First-principles data

compound  space group  method  remark  highest zone-center phonon [cm⁻¹]
CaPbF6  R-3  PBEsol  without LO-TO splitting  512
Ba4AsTe2I  I4/mmm  PBEsol  without LO-TO splitting  148